Crystal, Case, Functional, Remark, Result
the gas-phase abstraction AlH(CH3)2 + CH3 → Al(CH3)2 + CH4, -, PBE0-D3(BJ)//ωB97X-D3(BJ), the same calculation in ωB97M-V missed its lab check on activation energies, ΔH‡(298 K) relative to separated reactants on the doublet surface -9.9 kJ/mol
gas-phase reaction AsEt3 + NH3 → AsEt2(NH2) + C2H6, -, PBE0-D3(BJ), not checked against measurements; the barrier from the reactants' complex may be much higher, "enthalpy of activation at 298 K (one step, relative to separated reactants) 245.9 kJ/mol; entropy of the transition state relative to the separated reactants at 298 K and 1 bar, single step -151 J/(mol K)"
gas-phase reaction Al(CH3)3 + cyclo[OSiH2OSiH2] → Al(OSiH2OSiH2CH3)(CH3)2, second reactant: a molecular model of a siloxane ring of two Si; surface modeled: silica, PW6B95-D3(BJ)//ωB97X-D3(BJ), not checked against measurements, enthalpy of the singlet transition state relative to the separated reactants at 298 K -62.4 kJ/mol
gas-phase SiH₄ activation by RhCl(CO) through oxidative addition to yield RhH(SiH₃)Cl(CO), -, CCSD(T)//ωB97X-D3(BJ), "the same calculation in ωB97M-V missed its lab check on activation energies; its basis overbinds saddles with such heavy atoms, so the barrier is probably too low", activation enthalpy at 298 K relative to the separated reactants on the triplet surface 52.7 kJ/mol
gas-phase reaction CH3CH2OH + Si(OH)3(Si(OH)3) → SiH(OH)3 + Si(OH)3(OCH2CH3), "second reactant: a molecular model of an oxygen vacancy, which is an Si-Si bond; surface modeled: silica", ωB97M-V//ωB97X-D3(BJ), not checked against measurements, enthalpy of the singlet transition state relative to the separated reactants at 298 K 88.5 kJ/mol
gas-phase reaction MoOCl4 + Si(CH3)(OSiH3)3 → MoO(CH3)Cl3 + SiCl(OSiH3)3, second reactant: a molecular model of a methyl; surface modeled: a low-k organosilicate, PW6B95-D3(BJ)//ωB97X-D3(BJ), not checked against measurements, enthalpy of the singlet transition state relative to the separated reactants at 298 K 155.0 kJ/mol
gas-phase reaction MoHCl3(PMe3)2 → MoCl2(PMe3)2 + HCl, -, ωB97M(2)//PBE0-D3(BJ), not checked against measurements; the products need a change of spin, enthalpy of activation at 298 K (one step) 176.2 kJ/mol
gas-phase reaction InH2(NMe2) → InH3 + MeN=CH2, -, PBE0-D3(BJ), not checked against measurements, enthalpy of activation at 298 K (one step) 140.0 kJ/mol; entropy of activation at 298 K and 1 bar (one step) 3 J/(mol K)
gas-phase reaction AlH2(Me-amd) → AlH2(CH3) + CH3NCNCH3, "Me-amd: N,N'-dimethylacetamidinate", PBE0-D3(BJ), "the same calculation in ωB97M-V missed its lab check on main-group barriers; the saddle lies below the separated products; a bond opens before this saddle, over an unknown barrier", activation enthalpy at 298 K (one step) 247.9 kJ/mol; activation entropy at 298 K and 1 bar (one step) 5 J/(mol K)
the gas-phase abstraction Ru(C6H6)(chd) + NH2 → Ru(cyclo[CH2CHCHCHCHCH])(C6H6) + NH3, "chd: 1,3-cyclohexadiene", r2SCAN-D4//ωB97X-D3(BJ), the same calculation in ωB97M-V missed its lab check on activation energies, ΔH‡(298 K) relative to separated reactants on the doublet surface -10.7 kJ/mol
gas-phase reaction Hf(MeCp)2Me(OMe) + H2O → Hf(MeCp)Me(OH)(OMe) + MeCpH, -, PBE0-D3(BJ), not checked against measurements; the barrier from the reactants' complex may be much higher, "enthalpy of activation at 298 K (one step, relative to separated reactants) 69.9 kJ/mol; entropy of the transition state relative to the separated reactants at 298 K and 1 bar, single step -148 J/(mol K)"
the gas-phase reaction GeCl3(NEt2) → GeCl3(NHEt) + C2H4, -, CCSD(T)//PBE0-D3(BJ), not checked against measurements, enthalpy of activation at 298 K (one step) 298.7 kJ/mol
the gas-phase protolysis MoO2Cl2 + N2H4 → MoO2(NH2NH)Cl + HCl, -, PW6B95-D3(BJ)//ωB97X-D3(BJ), the same calculation in ωB97M-V missed its lab check on activation energies, enthalpy of the singlet transition state relative to the separated reactants at 298 K 19.3 kJ/mol
reaction of NiCl₂ with SiH₄ to form Ni(SiH₃)Cl and HCl in the gas phase, -, r2SCAN-D4//ωB97X-D3(BJ), not checked against measurements; the saddle lies below the separated products, activation enthalpy at 298 K relative to the separated reactants on the triplet surface 88.8 kJ/mol
gas-phase Si₂H₆ activation by Ru(CH₂CHCHCH₂)(CO)₂ through oxidative addition to yield Ru(CH₂CHCHCH₂)(SiH₃)₂(CO)₂, -, ωB97M-V//ωB97X-D3(BJ), this method missed its lab check on activation energies, enthalpy of the singlet transition state relative to the separated reactants at 298 K -23.5 kJ/mol
the gas-phase reaction ScEt3 + NH3 → ScEt2(NH2) + C2H6, -, PBE0-D3(BJ), not checked against measurements; the reactants first form a complex; the barrier from the reactants' complex may be much higher, "enthalpy of activation at 298 K (one step, relative to separated reactants) -53.7 kJ/mol; entropy of the transition state relative to the separated reactants at 298 K and 1 bar, single step -154 J/(mol K)"
gas-phase reaction vtms → Si(CH2)(CH3)2 + C2H4, "vtms: vinyltrimethylsilane, SiC5H12", rev-vdW-DF2//PBE0-D3(BJ), the same calculation in ωB97M-V missed its lab check on main-group barriers, activation enthalpy at 298 K (one step) 321.0 kJ/mol
the gas-phase reaction BiH2(OiPr) → BiH2(OH) + propene, -, r2SCAN-D4//PBE0-D3(BJ), not checked against measurements, enthalpy of activation at 298 K (one step) 220.1 kJ/mol
gas-phase reaction SiHCl₃ + N₂H₄ → SiCl₃NHNH₂ + H₂, -, PBE0-D3(BJ)//ωB97X-D3(BJ), the same calculation in ωB97M-V missed its lab check on activation energies, enthalpy of the singlet transition state relative to the separated reactants at 298 K 118.2 kJ/mol
gas-phase protolysis CoCp2 + HCOOH → Co(HCOO)Cp + CpH, -, r2SCAN-D4//ωB97X-D3(BJ), "the same calculation in ωB97M-V missed its lab check on activation energies; the saddle lies below the separated products; part of the path wasn't followed, so the barrier may be higher", ΔH‡(298 K) relative to separated reactants on the doublet surface 60.2 kJ/mol
the gas-phase reaction Rh(EtCp)(CO)2 + H2 → RhH(CO)2 + EtCpH, -, PBE0-D3(BJ), not checked against measurements; the saddle lies below the separated products; oxidative addition wasn't searched, "enthalpy of activation at 298 K (one step, relative to separated reactants) 136.1 kJ/mol; entropy of the transition state relative to the separated reactants at 298 K and 1 bar, single step -112 J/(mol K)"
gas-phase reaction ZrMe4 + H2S → ZrMe3(SH) + CH4, -, PBE0-D3(BJ), not checked against measurements; the barrier from the reactants' complex may be much higher, "enthalpy of activation at 298 K (one step, relative to separated reactants) 9.7 kJ/mol; entropy of the transition state relative to the separated reactants at 298 K and 1 bar, single step -140 J/(mol K)"
gas-phase reaction Al(CH3CH(CH3)O)(CH3)2 + SiCl(OSiH3)3 → Al(CH3)2Cl + Si(OSiH3)3(OCH(CH3)2), second reactant: a molecular model of a chloride; surface modeled: silica, r2SCAN-D4//ωB97X-D3(BJ), not checked against measurements, enthalpy of the singlet transition state relative to the separated reactants at 298 K -31.2 kJ/mol
gas-phase protolysis Ni(CH2CHCH2)Cp + HCl → NiCpCl + CH3CHCH2, -, r2SCAN-D4//ωB97X-D3(BJ), the same calculation in ωB97M-V missed its lab check on activation energies; a lower saddle may exist, enthalpy of the singlet transition state relative to the separated reactants at 298 K 62.2 kJ/mol